{"compound": "2H-aluminum nitride", "system": "Mg(Al)–Zn(Al) center, charge +1, spin 3/2, about C1 symmetry, nucleus: Mg with 4 N at 1.98 to 2.25 Å, part of the defect, 2.25 Å from the atom with the most spin", "method": "DD-PBE0 on HSE06 geometries", "remark": "the ground state is unsure", "CQ(²⁵Mg) [MHz]": 20.1, "integrated spin magnetization in the atom's Voronoi volume [electrons]": 0.038}
{"compound": "rock-salt magnesia", "system": "Na(Mg)–Na(Mg) center, charge 0, spin 1, about D2h symmetry, nucleus: Mg with 6 O at 2.03 to 2.12 Å, 2.05 Å from the atom with the most spin, mean of 4 alike", "method": "HSE06", "remark": "HSE06, which gave the structure, may spread the hole too far", "CQ(²⁵Mg) [MHz]": -2.52, "EFG asymmetry parameter η": 0.76, "integrated spin magnetization in the atom's Voronoi volume [electrons]": -0.004, "s-projected spin magnetization within the atom's PAW sphere [electrons]": -0.002, "Np↑ − Np↓ in the atom's PAW sphere [electrons]": -0.001, "integrated d spin density inside the atomic PAW sphere [electrons]": 0.001}